Simulation summary

| compound | system | method | remark | base-10 logarithm of the oxidized-Cu-to-HfO2 uptake rate ratio at 150 °C | base-10 logarithm of the oxidized-Cu-to-HfO2 uptake rate ratio at 250 °C | base-10 logarithm of the oxidized-Cu-to-HfO2 uptake rate ratio at 350 °C |
|---|---|---|---|---|---|---|
| Cu2O(100) (native Cu oxide model, 5.6 bridging OH/nm²) vs. a-HfO2 (6.7 OH/nm²) | initial uptake of tetrakis(dimethylamido)hafnium after the inhibitor butylphosphonic acid (100 Pa; a full layer wherever it stays), precursor partial pressure 10 Pa | transition-state theory on r²SCAN+rVV10 (no better than guessing on published processes) | this method missed its lab check on sticking probabilities; first steps on ideal surfaces, not a film's selectivity; one patch of a glass that a learned potential made; this approach missed its lab check on selectivity; uptake on HfO2 is rough; uptake on oxidised Cu may be too low | -58.4 | -46.8 | -38.9 |